Simulation summary

Al3Nb3C5 (P63/mmc, #194), constrained to the Hf3Al3C5 lattice | PBEsol | average nearest-neighbor distance: 2.119 Å | avg. NN distance at the Nb site (6 neighbors): 2.329 Å
Ti3HfO8 (C2/m, #12), (100)-plane biaxial strain: +4.5%, cell clamped out of plane | PBEsol | average nearest-neighbor distance: 2.016 Å | minimum first-shell distance around Ti: 1.992 Å | largest Ti–ligand distance in the first coordination shell: 2.085 Å
Cu2ZnP2 (I4/mmm, #139), constrained to the LiCu2P2 lattice | PBEsol | average nearest-neighbor distance: 2.369 Å | avg. NN distance at the Zn site (16 neighbors): 2.982 Å
Al5In2PAs6 (Cm, #8), [100]–[010] shear strain: +5.4% | r2SCAN | average nearest-neighbor distance: 2.455 Å | minimum first-shell distance around In: 2.593 Å | largest In–ligand distance in the first coordination shell: 2.633 Å
MoTi3N2 (Imm2, #44), (001)-plane biaxial strain: -3%, cell clamped out of plane | PBE | average nearest-neighbor distance: 2.019 Å | minimum first-shell distance around Mo: 2.028 Å | largest Mo–ligand distance in the first coordination shell: 2.071 Å
AuCoAs2S2 (P21, #4), (010)-plane biaxial strain: +3%, cell clamped out of plane | PBE | average nearest-neighbor distance: 2.395 Å | minimum first-shell distance around As: 2.345 Å | largest As–ligand distance in the first coordination shell: 2.698 Å
lithium alanate (P-43m, #215), (110)-plane biaxial strain: +1.5%, cell clamped out of plane | PBEsol | average nearest-neighbor distance: 1.674 Å | minimum first-shell distance around Li: 1.870 Å | largest Li–ligand distance in the first coordination shell: 1.870 Å
rock-salt stannous telluride (Fm-3m, #225) | rVV10 (remark: doubtful: the cell's symmetry or starting geometry may have kept it from a lower structure) | average nearest-neighbor distance: 3.232 Å | lattice parameter a: 6.465 Å | avg. NN distance at the Sn site (3 neighbors): 3.232 Å [experiment: a = 6.32 Å (rock salt)]
CuRu (P-6m2, #187), constrained to the CoCu lattice | PBEsol | average nearest-neighbor distance: 2.461 Å | avg. NN distance at the Ru site (12 neighbors): 2.495 Å
zinc germanium diphosphide (I-42d, #122), constrained to the CdGeP2 lattice | PBEsol | average nearest-neighbor distance: 2.423 Å | avg. NN distance at the Zn site (4 neighbors): 2.456 Å
AlInPAs (R3m, #160), (0001)-plane biaxial strain: -1.5%, cell clamped out of plane | PBEsol | average nearest-neighbor distance: 2.448 Å | minimum first-shell distance around As: 2.429 Å | largest As–ligand distance in the first coordination shell: 2.545 Å
CoRu (R-3m), on the lattice of CoFe | PBEsol | average nearest-neighbor distance: 2.484 Å | avg. NN distance at the Ru site (12 neighbors): 2.490 Å
antifluorite Mg2Ge (Fm-3m), on the lattice of Mg2Si | PBEsol | average nearest-neighbor distance: 2.739 Å | avg. NN distance at the Ge site (8 neighbors): 2.739 Å
SnPbO2 (P4/nmm, #129), (001)-plane biaxial strain: +1.6%, cell clamped out of plane | PBE+D3(BJ) | average nearest-neighbor distance: 2.310 Å | minimum first-shell distance around Pb: 2.333 Å | largest Pb–ligand distance in the first coordination shell: 2.333 Å
molybdenum(IV) telluride, freestanding sheet | PBE | average nearest-neighbor distance: 2.735 Å | thickness between the outermost atoms: 3.619 Å | lattice parameter a: 3.553 Å | avg. NN distance at the Te site (3 neighbors): 2.735 Å
calomel (mercury monochloride), biaxially strained by +2% in the (100) plane | r²SCAN+D3(BJ) (remark: doubtful) | average nearest-neighbor distance: 2.477 Å | minimum first-shell distance around Hg: 2.477 Å